Simulation summary

We ran rev-vdW-DF2 on the activated complex for chlorine diffusion into the silicon-terminated (011) face of IrSi (b shortest, c longest axis, 1.3 Cl atoms/nm², between the most stable site on top and the most stable within 2.15 Å depth) (remark: a whole plane shifted sideways, so it may depend on the slab's size; the saddle leads to a state with a displaced host atom) and found that its lower transverse-mode frequency of chlorine in the rigid-lattice approximation is 167 cm-1 and its higher frequency of the two Cl modes orthogonal to the reaction coordinate in a rigid host is 336 cm-1.